Crystal & Space group & Case & Functional & Remark & Result \\
\hline
hydroxylated wurtzite ZnO(0001), with 5.6 bridging OH per nm² & - & ordered monolayer of the aminosilane C22H49NSi (O-H* + R-SiMe2(NMe2) → O-SiMe2R* + HNMe2, R = octadecyl), areal density 2.22 nm⁻², 2-molecule supercell & BEEF-vdW on rev-vdW-DF2 geometries & this kind of calculation missed its lab check; the polar slab has an unscreened field; such changes were mostly too negative & work function shift ΔΦ on coating (vacuum-level step, excluding band bending) 0.63 eV \\
W substituting for Al at the coincidence interface of Al-terminated θ-CuAl2(001) with Ti(0001) & - & substituted for Al at a distance of 3.4 Å from the interface, solute areal density 1/(1.08 nm²), lattice-matched with 3:15 surface cells at a relative rotation of 15°, Ti lattice strained 0.1% and -3.6% & DFT-r2SCAN & not checked against measurements; an idealized interface, with no sites tried inside the Ti; the partner has distorted; the host has moments that may be an artifact; the interface was relaxed in a higher electronic state & segregation energy from substitutional solution in the CuAl$_2$ bulk (negative when the solute is bound) -0.21 eV \\
aqueous-phase oxidation of Si(OH)$_3$-Ge(SiH$_3$)$_3$ (a model cluster for SiGe) with H$_2$O$_2$ at the Si-Ge bond & - & stepwise oxidation mechanism, 3 additional explicit waters, etchant concentration 1 mol/L & ωB97M-V/C-PCM//B3LYP-D4 & this method missed its lab check & ΔG(separated reactants → reactant complex) at 25 °C 19.0 kJ/mol; Gibbs free energy of the intermediate (adduct) relative to the separated reactants at 25 °C 74.8 kJ/mol; TS2 Gibbs energy relative to the reactant asymptote, Ge-O forming, Si-Ge breaking, O-O breaking, 2 H transfers, 25 °C 86.7 kJ/mol; relative free energy of the product complex (PC) at 25 °C, with the sum of the isolated reactants set to zero -431.8 kJ/mol \\
gallium at the Σ5 (210)[001] symmetric tilt grain boundary in fcc silver & - & solute on the Ag site 0.4 Å away from the interface plane, boundary area of 0.75 nm² per solute atom & DFT-r2SCAN & this method missed its lab check & segregation energy from substitutional solution in bulk silver (negative when the solute is bound) -0.28 eV \\
a-InGaZnO (In:Ga:Zn = 1:4:1) & - & O atom (bonded to 3 Ga and 1 Zn; 3.63 Å from the defect) at an O vacancy (charge +2; the missing O was bonded to 1 In and 3 Ga; nearest metals Ga at 2.1 Å, Ga at 2.2 Å, Ga at 2.3 Å, In at 2.5 Å and Ga at 3.1 Å) & HSE06 on r2SCAN geometries & such values missed their lab check; a learned potential made the glass; includes a lasting rearrangement of the glass & C_Q (e²qQ/h) of ¹⁷O 3.77 MHz \\
atomically adsorbed iodine on F-covered Mo$_3$Si(110) (Si-terminated, initial F coverage 14.8 per nm²) & - & 1.35 nm² surface supercell & rev-vdW-DF2 & the surface itself rearranges; the layer has a lower arrangement that the search missed; may include a further rebuilding of the surface & shortest adsorbate-to-substrate I–Mo bond distance 2.78 Å; shortest adsorbate-to-substrate I–Si bond distance 3.00 Å \\
α-cristobalite SiO2(101) with 4.9 NH2 per nm² & - & band of the Si-N stretch of NH2 bonded to Si (mixed with the motion of the slab's own bonds; 7 modes per cell) at the reacting site before the step N-H* + HfCl4 → N-HfCl3* + HCl, 1.6 nm² cell & r2SCAN+rVV10 & not checked against measurements; one of several forms of this termination & IR intensity per cell with the field normal to the surface 260 km/mol \\
H diffusion along the coincidence interface of Ir(111) with two sheets of graphene & - & matched at 13:16 surface cells, rotated by 13.9°, graphene strained by -0.5% and -0.5% & rev-vdW-DF2 & the same calculation in r2SCAN missed its lab check; an idealized interface & ΔE$_{sub}$ of H relative to the most stable H state there 1.37 eV; interstitial H energy relative to the most stable H site there 0.00 eV \\
Mo at the Ir(111)/α-Al$_2$O$_3$(0001) coincidence interface with Al-terminated α-Al$_2$O$_3$ & - & Γ = 1/0.77 atoms/nm², 3:1 interface supercell, twisted by 30°, Al$_2$O$_3$ lattice strained -1.1% and -1.1% & DFT-PBEsol & the same calculation in r2SCAN missed its lab check; an idealized interface, with no sites tried inside the Al2O3; the cell's two interfaces act on each other across the thin layer & Δ(2γ_int) per solute atom in the Rice-Wang model, solute on the Ir fracture surface (negative = embrittling) 0.06 eV \\
wurtzite GaN & P63mc & S on N's site next to a vacancy of Ga, charge 0, spin 1, about C1 symmetry, nucleus: N with 3 Ga at 1.93 to 1.94 Å, with the most spin, mean of 2 alike & r2SCAN on HSE06 geometries & in a test radical the isotropic part was over 25% off the all-electron value & isotropic part of the nitrogen-14 hyperfine tensor 30.9 MHz; nitrogen-14 anisotropic hyperfine parameter (A∥ − a)/2 18.9 MHz \\
cleavage of the Si–Si bond in the Si cluster model Si(SiH$_3$)(OH)$_2$-SiH$_3$ by HF in water & - & no further explicit waters, etchant at 1 mol/L, direct path with no adduct & PBE0-D3(BJ)/SMD//B3LYP-D4 & this method missed its lab check; the change with temperature is unreliable & log10(k$_{Eyring}$/s⁻¹) per bond at 80 °C with 1 mol/L etchant -10.4 \\
gas-phase formation of SiHClI$_2$ and HCl from SiHCl$_2$I and HI by protonolysis & - & - & ωB97M-V//ωB97X-D3(BJ) & this method missed its lab check on activation energies & activation enthalpy at 298 K relative to the separated reactants on the singlet surface 164.9 kJ/mol \\
reaction CH4* → CH3* + H* on Si-terminated MnP-type RhSi(011) (axes b < a < c) precovered with 8.8 CH3 per nm² & - & 1.58 nm² surface supercell & rev-vdW-DF2 & the layer has a lower arrangement that the search missed; the barrier may be too high, as the path starts above the reactants' lowest state; counts from the reactant's rearranged layer; the top may be too high, as its layer is in a higher form than the reactant's; the search may have missed a lower arrangement of the layer; the barrier may be too low, as DFT didn't follow the whole path & C-H bond length in the transition state (breaking bond) 1.65 Å; TS imaginary mode frequency with a frozen slab (absolute value) 486 cm^-1; transition-state net Bader charge of the adsorbate -0.13 e; ZPE(TS) − ZPE(reactant state) -0.10 eV \\
cation–anion codoped Pca2₁ ZrO$_2$ (Al on 3.12% of cation sites, H on 1.56% of anion sites) & - & zero external stress, single Zr$_{31}$AlO$_{63}$H SQS cell, concerted ferroelectric switching by O migration across the cation layers via Pbcm & DFT-r2SCAN & the same calculation in r2SCAN+rVV10 missed its lab check; real films switch at far lower fields & intrinsic E$_c$ from the steepest slope of the path (forward) 14.6 MV/cm; backward-switching intrinsic E$_c$, from the steepest gradient of the energy–polarization path 13.2 MV/cm \\
monoclinic HfO2 & P21/c & Nb on Hf's site next to Sn on Hf's site, charge -2, spin 1/2, about C1 symmetry, nucleus: Nb with 7 O at 1.95 to 2.28 Å, part of the defect and with the most spin & DD-PBE0 on HSE06 geometries & transition-metal guests' couplings missed their lab check; the orbital term is left out, and may be large & anisotropic hyperfine constant b of ⁹³Nb (A∥ = a + 2b) -102 MHz \\
Sr/Zr co-substituted wurtzite GaN with cation-site fractions of 4.17% Sr and 4.17% Zr & - & zero stress, one Ga$_{44}$Sr$_2$Zr$_2$N$_{48}$ SQS supercell, best unconstrained minimum-energy path found for switching 48 f.u. & DFT-r2SCAN & not checked against measurements & polarization reversal barrier 97.6 meV per formula unit \\
initially bare Si(111), with adatoms and rest atoms (2×2), after adsorbing 10.4 Br per nm² & - & removal of one surface atom as SiBr3(g), 1.53 nm² cell & r2SCAN+rVV10 & not checked against measurements; a rebuilt layer, which a real surface needn't reach; an upper bound & E$_{removal}$ (easiest site found, any ligands from the surface) 1.97 eV \\
β-Si$_3$N$_4$(0001) (NH$_2$: 6.0/nm², NH: 6.0/nm²) & - & reaction N-H* + Al(iBu)3 → N-Al(iBu)2* + isobutane (first ligand exchange), 1.50 nm² surface cell & transition-state theory on rev-vdW-DF2//r2SCAN+rVV10 & r2SCAN+rVV10 missed its lab check on barriers & log10 of the rate constant (s⁻¹) for reaction from the adsorbed state at 100 °C -2.8; log10 of the rate constant (s⁻¹) for reaction from the adsorbed state at 200 °C 0.5; log10 of the rate constant (s⁻¹) for reaction from the adsorbed state at 300 °C 2.6; log10 of the rate constant (s⁻¹) for reaction from the adsorbed state at 400 °C 4.1 \\
aluminum (111) (clean starting surface, added bromine coverage 3.6 nm⁻²) & - & recoil ejection of AlBr from the surface, kick along the outward normal to the group AlBr as a whole with ligands that it shared with its neighbours, which has 9 Al-Al and 1 Br-Al bonds to the surface and whose Al lies 2.66 Å below the highest atom, 0.83 nm² cell at 0 K & r2SCAN molecular dynamics & not checked against measurements & estimated outward kinetic energy of the ejected AlBr after a recoil of 3.212 eV 0.10 eV; estimated outward kinetic energy of the ejected AlBr after a recoil of 3.334 eV 0.17 eV; estimated outward kinetic energy of the ejected AlBr after a recoil of 3.552 eV 0.29 eV; estimated outward kinetic energy of the ejected AlBr after a recoil of 4.107 eV 0.83 eV \\
HfZrO4 & Pc & Y on Hf's site next to a vacancy of O, polar orthorhombic phase, Hf and Zr in alternate (001) planes, charge 0, spin 1/2, on the O site with 2 Hf and 1 Zr at a mean 2.11 Å, about C1 symmetry, nucleus: Y with 7 O at 2.21 to 3.02 Å, part of the defect, 3.8 Å from the atom with the most spin & r2SCAN on HSE06 geometries & the isotropic part lacks core polarization & isotropic HFCC of ⁸⁹Y -71.1 MHz; anisotropic ⁸⁹Y hyperfine parameter b (A∥ = a + 2b) -6.57 MHz \\
BN & F-43m & Mg on B's site next to interstitial H, charge -1, spin 1/2, about C3v symmetry, nucleus: N with 4 B at 1.56 to 1.59 Å, 3.14 Å from the atom with the most spin, mean of 3 alike & PBEsol on HSE06 geometries & this charge is never the stable one & isotropic part of the nitrogen-14 hyperfine tensor 9.08 MHz; nitrogen-14 anisotropic hyperfine parameter (A∥ − a)/2 0.21 MHz; integrated spin magnetization in the atom's Voronoi volume 0.004 electrons \\
a Si vacancy near the interface of Al2O3 on Si(001) & - & 4.6 Å into the Si from interface 2, the lower (001) face of Si against Al2O3, at a site bonded to 4 Si & DFT-HSE06 & one site in one model; a nearby site is lower; a lower state of another sort isn't counted; this method missed its lab check; includes rebonding & vertical (Franck–Condon) transition level from charge state 0 to -1, above E$_V$ of Si 1.10 eV; lattice relaxation energy following the vertical 0 → -1 transition 0.31 eV; vertical (Franck–Condon) transition level from charge state -1 to 0, above E$_V$ of Si 0.48 eV; lattice relaxation energy following the vertical -1 → 0 transition 0.31 eV; mass-weighted displacement ΔQ between charge states 0 and -1 4.8 amu^½ Å \\
a-InGaO (In:Ga = 2:1) & - & O atom (bonded to 2 In and 1 Ga; 3.27 Å from the defect) (the higher in coupling of 2 such) at an O vacancy holding one H (charge -1; as H on metal; the missing O was bonded to 1 In and 2 Ga; nearest metals In at 1.7 Å, Ga at 1.9 Å, Ga at 2.4 Å, In at 3.2 Å and Ga at 3.4 Å) & DFT-r2SCAN & such values missed their lab check; a learned potential made the glass; it may ionize in a larger cell; metals trap two of the electrons, and in HSE06 such forms are almost never as stable as charge +1 & C_Q (e²qQ/h) of ¹⁷O 5.26 MHz; η (EFG) 0.08 \\
bare (111) face of Cu$_2$O & - & Mo atom (bonded to 6 C, and to 2 Cu of the surface) of intact adsorbed Mo(CO)6, θ = 0.81 nm⁻² & r2SCAN ΔSCF on r2SCAN+rVV10 geometries & its lab check passed, but had no case like this; another termination may be more stable; the surface is metastable, as it has a lower form; partly dissociated, with a bond stretched by over 18%; includes a rearrangement of the slab; its calibration, in a metal, may not carry over; a bond of the surface opens; less sure, as electrons probably drifted into a level that the hole pulls down; less sure for a transition metal in a compound & E$_B$(Mo 3d5/2) (adsorbate-free surface E$_{vac}$ = 0, calibrated to one experimental line) 233.83 eV \\
SiH$_3$Cl* scission to SiH$_3$* + Cl* on Si-terminated PtSi (011) (axis convention b < a < c) precovered by 15.8 Si nm⁻² & - & 1.58 nm² surface supercell & RPBE//rev-vdW-DF2 & the search may have missed a lower arrangement of the layer; it binds differently on the clean surface & difference in gas-referenced transition-state energy between the covered and clean surfaces (covered − clean) -0.19 eV \\
InP & - & C$_\text{P}$-S$_\text{P}$ associate, charge 0, atom: S with 4 In at 2.63 to 2.75 Å, part of the defect & HSE06 ΔSCF on r2SCAN geometries & such values missed their lab check, which had only other elements; one k-point can split like atoms by about 0.3 eV & S 2p core-level binding energy shift relative to substitutional S on the P site in charge state +1 -0.34 eV \\
a-InZnO (In:Zn = 2:1) & - & O atom (neighbours Zn at 2.02 Å (which has 3 O), In at 2.16 Å (5 O), In at 2.20 Å (6 O), In at 2.24 Å (6 O); 3.2 Å from the defect) at interstitial H (charge -1; as H on metal; nearest metals Zn at 1.6 Å, Zn at 1.7 Å, In at 2.9 Å, In at 3.3 Å and Zn at 3.6 Å) & DFT-r2SCAN & such values missed their lab check; a learned potential made the glass; usually not the lowest form at this charge; includes a lasting rearrangement of the glass & C_Q (e²qQ/h) of ¹⁷O -1.91 MHz; η (EFG) 0.67 \\
clean GaAs(111)B(2×2) slab & - & reaction Sb(CH3)3(g) → Sb(CH3)2* + CH3* (dissociative adsorption) at two atoms of one trimer (bare As and bare As), surface cell area 1.66 nm² & rev-vdW-DF2//r2SCAN+rVV10 & not checked against measurements & E$_{ads}$ of the unreacted molecule (negative = bound) -0.48 eV; energy change from the separated reactants to the product, at the best site located -0.51 eV \\
hydroxylated (111) surface of MgO with a bridging OH coverage of 13.1 nm⁻² & - & F atom (in F5W; bonded to W; accepting 2 H bonds from O; one of 5 alike) of reacted WF6 (split into F5OW (with O from the slab, with no bond to the surface) and F (on Mg)), θ = 1.09 nm⁻² & r2SCAN+rVV10 & other products may be lower & F–W bond length 1.92 Å; minimum H-to-acceptor distance in H-bonds accepted from oxygen donors 1.95 Å; height above the topmost non-hydrogen atom of the adsorbate-free surface 2.2 Å \\
hexagonal TaSi$_2$ & P6$_2$22 & C40-type structure, fully relaxed shear deformation in the (0001)[-12-10] system & DFT-r2SCAN & - & volume strain ε$_V$ under 24.5% applied shear strain 2.3 % \\
cubic BAs & F-43m & substitutional Ti solute on the B site at a coherent (111) twin boundary, rotation-type twin, total supercell charge +1 & r2SCAN (VASP) & - & Bader charge of Ti at the site nearest the fault plane 1.4 e; closest titanium–arsenic contact at the position nearest the plane of the fault 2.324 Å; off-center displacement of Ti at the site closest to the fault plane 0.98 Å; Q$_{Bader}$(Ti), far from the fault 1.4 e; d$_{min}$(Ti–As) far from the fault 2.329 Å; off-center displacement of Ti far from the fault 0.92 Å \\
SiO2 on Si0.75Ge0.25(001) strained to Si & - & O atom (bonded to 2 Si at 1.64 to 1.66 Å with an angle of 161°; 2.6 Å from the defect's centre; 2.9 Å into the amorphous SiO2 from the interface) at an O vacancy (charge 0; 2.2 Å into the amorphous SiO2 from the interface) in a stack & HSE06 ΔSCF & atoms' shifts narrowly missed their lab check; one small model of the interface; the alloy is an ordered stand-in & E$_B$(O 1s, with defect) − E$_B$(O 1s, same atom without defect) -0.31 eV \\